First-principles data

Ni₃RuY₂ [R3̄m, #166] by TM => enthalpy of formation -0.33 eV/atom